C [Fd-3m, #227], Na in an interstitial position (Na_i), net charge -1 e | DFT-r2SCAN | d(Na–C) for the 6th–7th nearest C atoms: 1.92 angstrom | bond-stretching force constant k between Na and its 6th through 7th closest C atoms: 14.4 eV/Å² | d(Na–C) for the 8th–9th nearest C atoms: 1.94 angstrom | bond-stretching force constant k between Na and its 8th through 9th closest C atoms: 13.1 eV/Å²